DFT results

Q: What does HSE give for ordered HgAs1.5P0.5 in Pc, no. 7?
A: The bulk elastic modulus is 52 GPa.

Task: estimate the EAM (force field) result for Mg4Al in Immm, no. 71.
Answer: bulk elastic modulus 41 GPa

Task: estimate the GGA-PBEsol result for HgCd2ZnTe4 in I-4.
Answer: bulk elastic modulus 44 GPa

Task: estimate the HISS result for CsYIn2Br3Cl3 in P1, no. 1.
Answer: bulk elastic modulus 6 GPa

Q: What does GGA-PBEsol give for ScHfIr2 in Cmmm, no. 65?
A: The bulk elastic modulus is 203 GPa.

Q: What does PET-OMAD-S (machine-learned potential) give for W2MoRu in Fm-3m, no. 225?
A: The bulk elastic modulus is 294 GPa.

Q: What does PET-MAD-S 1.6 (machine-learned potential) give for Hg6S5Se in P3m1, no. 156?
A: The bulk elastic modulus is 52 GPa.

Task: estimate the r²SCAN result for In2AsSb in Pmm2.
Answer: bulk elastic modulus 49 GPa